## zinc-blende InN, -4.5% biaxial strain in the (001) plane
GFN1-xTB (tight binding) results
E_strain: 23.97 meV atom⁻¹
average in-plane stress (σxx + σyy)/2 (tensile > 0): -4.950 GPa

## Cd3SeTe2 (P3m1), +2% uniaxial strain along [0001], other dimensions held
bond-order (force field) results
E_strain: 2.789 meV atom⁻¹
uniaxial stress (tension positive): 1.373 GPa

## ordered Hf0.5Zr0.5O2 (P-4m2), +3.38% shear strain between [110] and [001]
DFT-PBE results
E_strain: 0.120 meV atom⁻¹
shearing stress (τ): 0.167 GPa

## ScCuS2 (P3m1), -0.8% uniaxial strain along [0001]
MACE-MPA-0 (machine-learned potential) results
E_strain: 0.447 meV atom⁻¹
uniaxial stress (tension positive): -0.980 GPa

## InGa2N3 (I-4m2), +2% uniaxial strain along [001], other dimensions held
PET-OMat-S (machine-learned potential) results
E_strain: 3.553 meV atom⁻¹
uniaxial stress (tension positive): 4.300 GPa

## IrNi3Si4 (Pm), -1% biaxial strain in the (100) plane
MACE-MPA-0 (machine-learned potential) results
E_strain: 1.916 meV atom⁻¹
average in-plane stress (σxx + σyy)/2 (tensile > 0): -2.437 GPa

## cubic GaSb, -0.8% uniaxial strain along [001]
DFT-PBEsol results
E_strain: 0.381 meV atom⁻¹
uniaxial stress (tension positive): -0.464 GPa

## TaMo5 (Cmmm), +1% biaxial strain in the (001) plane
EAM (force field) results
E_strain: 4.361 meV atom⁻¹
average in-plane stress (σxx + σyy)/2 (tensile > 0): 4.340 GPa

## AuTe2I (Pmma), +3% biaxial strain in the (010) plane
DFT-PBEsol results
E_strain: 9.521 meV atom⁻¹
average in-plane stress (σxx + σyy)/2 (tensile > 0): 1.665 GPa

## perovskite BaZrS3, +3% biaxial strain in the (100) plane, other dimensions held
DFT-PBEsol results
E_strain: 16.94 meV atom⁻¹
average in-plane stress (σxx + σyy)/2 (tensile > 0): 3.582 GPa

## GeSi5 (Imm2), +2% uniaxial strain along [001]
GFN1-xTB (tight binding) results
E_strain: 2.430 meV atom⁻¹
uniaxial stress (tension positive): 1.768 GPa

## InGaO3 (R-3), +0.8% biaxial strain in the (0001) plane
MACE-MPA-0 (machine-learned potential) results
E_strain: 1.577 meV atom⁻¹
average in-plane stress (σxx + σyy)/2 (tensile > 0): 2.714 GPa

## ordered Sn0.1Ge0.8Si0.1 (Cm), -1.5% biaxial strain in the (001) plane
DFT-PBEsol results
E_strain: 4.520 meV atom⁻¹
average in-plane stress (σxx + σyy)/2 (tensile > 0): -2.084 GPa

## HfZrTiN3 (Imm2), +1.5% uniaxial strain along [100]
SevenNet-l3i5 (machine-learned potential) results
E_strain: 2.315 meV atom⁻¹
uniaxial stress (tension positive): 4.391 GPa

## YSc3AlN5 (Cm), -1% biaxial strain in the (010) plane
SCAN results
E_strain: 2.758 meV atom⁻¹
average in-plane stress (σxx + σyy)/2 (tensile > 0): -3.974 GPa

## W3S4Se2, freestanding sheet, -1.2% biaxial strain in its plane
Stillinger-Weber (force field) results
E_strain: 4.148 meV atom⁻¹
mean normal membrane stress (tension positive): -1.938 N/m

## LiCrS2 (C2/m), +1% uniaxial strain along [001]
MACE-MPA-0 (machine-learned potential) results
E_strain: 0.514 meV atom⁻¹
uniaxial stress (tension positive): 1.018 GPa

## Ga2Al2SbAs3 (Fmm2), +3.6% shear strain between [001] and [010]
PET-OMat-S (machine-learned potential) results
E_strain: 4.767 meV atom⁻¹
shearing stress (τ): 1.671 GPa

## Ge4SSe2Te (Pm), +0.75% uniaxial strain along [100]
r²SCAN+rVV10 results
E_strain: 0.061 meV atom⁻¹
uniaxial stress (tension positive): 0.180 GPa

## SnO, sheet, +1% uniaxial strain along a shortest lattice vector
DFT-r2SCAN results
E_strain: -0.033 meV atom⁻¹
uniaxial stress (tension positive): 0.009 N/m

## PbCdSn2S4 (C2/m), -0.75% biaxial strain in the (100) plane
DFT-PBEsol results
E_strain: 0.706 meV atom⁻¹
average in-plane stress (σxx + σyy)/2 (tensile > 0): -0.582 GPa

## Zr3Mo3Bi2 (R32), -1% biaxial strain in the (0001) plane
PET-MAD-S 1.6 (machine-learned potential) results
E_strain: 3.178 meV atom⁻¹
average in-plane stress (σxx + σyy)/2 (tensile > 0): -2.649 GPa

## LiAg3Cl4 (P-43m), -3% biaxial strain in the (001) plane
GFN1-xTB (tight binding) results
E_strain: 2.273 meV atom⁻¹
average in-plane stress (σxx + σyy)/2 (tensile > 0): -0.483 GPa

## Y2ZrO5 (Pnma), +3% uniaxial strain along [001]
DFT-PBEsol results
E_strain: 5.631 meV atom⁻¹
uniaxial stress (tension positive): 4.472 GPa